Calculated properties

We ran PET-OMAD-S (machine-learned potential) on Ga2Hf3 (P4/mbm, tetragonal) and found that its formation energy is -0.50 eV/atom.

When 1T'-TaTe2 (biaxially strained by +1.5% in the (100) plane) is calculated with r2SCAN+D3(BJ), the density of states within about 0.2 eV of the Fermi energy is 0.375 states/eV per atom, the elastic strain energy is 2.433 meV per atom and the average of the two in-plane principal stresses (tension taken as positive) is 0.945 GPa.